At the transition-state theory on r2SCAN+rVV10 level, the reaction GeH4(g) + H* → GeH3* + H2(g) (exchange with a surface group; the two bonds swap partners) at a surface Si atom on biaxially strained H-covered Si(001)-(2×1), ε = +3.0% (2.51 nm² cell) (remark: not checked against measurements; a lower path may exist) shows a log rate (base 10, s⁻¹ per free site) with the gas at 1 Torr as the initial state, at 400 °C of -14.3, a log rate (base 10, s⁻¹ per free site) with the gas at 1 Torr as the initial state, at 600 °C of -10.0, a log rate (base 10, s⁻¹ per free site) with the gas at 1 Torr as the initial state, at 800 °C of -7.3, a log rate (base 10, s⁻¹ per free site) with the gas at 1 Torr as the initial state, at 1000 °C of -5.4 and a log10 of the surface reaction rate constant in s⁻¹, starting from the adsorbed state, at 400 °C of -6.5.

At the transition-state theory on rev-vdW-DF2//r2SCAN+rVV10 level, the reaction H2O(g) → OH* + H* (dissociative adsorption) at the two atoms of one dimer (bare Ge and bare Ge) on H/Si(001)-(2×1), H-covered everywhere but the reaction site (2.36 nm² cell) (remark: r2SCAN+rVV10 missed its lab check on barriers) shows a log rate (base 10, s⁻¹ per free site) with the gas at 1 Torr as the initial state, at 400 °C of 1.2, a log rate (base 10, s⁻¹ per free site) with the gas at 1 Torr as the initial state, at 600 °C of 1.5, a log rate (base 10, s⁻¹ per free site) with the gas at 1 Torr as the initial state, at 800 °C of 1.7, a log rate (base 10, s⁻¹ per free site) with the gas at 1 Torr as the initial state, at 1000 °C of 1.9, a log10 of the surface reaction rate constant in s⁻¹, starting from the adsorbed state, at 400 °C of 7.7 and a log10 of the surface reaction rate constant in s⁻¹, starting from the adsorbed state, at 600 °C of 8.6.

At the transition-state theory on r2SCAN+rVV10 level, the reaction O-H* + Si(nPr)Cl3 → O-Si(nPr)Cl2* + HCl (first ligand exchange) on hydroxylated (101) surface of α-cristobalite SiO2, 4.9 OH nm⁻², all single silanols (1.63 nm² cell) (remark: this method missed its lab check on barriers; a higher saddle may lie on the way) shows a log rate (base 10, s⁻¹ per free site) with the gas at 1 Torr as the initial state, at 100 °C of -4.9, a log rate (base 10, s⁻¹ per free site) with the gas at 1 Torr as the initial state, at 200 °C of -4.1, a log rate (base 10, s⁻¹ per free site) with the gas at 1 Torr as the initial state, at 300 °C of -3.6, a log rate (base 10, s⁻¹ per free site) with the gas at 1 Torr as the initial state, at 400 °C of -3.2, a log10 of the surface reaction rate constant in s⁻¹, starting from the adsorbed state, at 100 °C of 0.3 and a log10 of the surface reaction rate constant in s⁻¹, starting from the adsorbed state, at 200 °C of 2.6.